NdCoOsSi2 in I-4m2, tetragonal, neutral vacancy on the neodymium sublattice / r2SCAN (remark: 4f moments left out) / change in net magnetic moment per vacancy: 0.00 μ_B